compound  symmetry  case  functional  HSE06+D4 adsorption energy of hydrogen [eV]
La2Pr2O4Se3  Amm2  (100) surface  the study of adsorption in HSE06+D4 (starting from r²SCAN's structures)  0.06